Task: estimate the HSE06 ΔSCF on r2SCAN+rVV10 geometries result for an Al atom (bonded to 3 C, and to O of the surface) of intact adsorbed AlMe3 on Al2O3 (amorphous, bare surface) (surface concentration Γ = 0.90 nm⁻²) (remark: its lab check passed, but had no case like this; one small patch, and a learned potential made the glass; its calibration, in a metal, may not carry over; at best metastable, as a reacted form is lower).
Answer: Al 2p3/2 core ionization energy (relative to the vacuum level of the surface with no adsorbate, calibrated using one experimental peak) 78.98 eV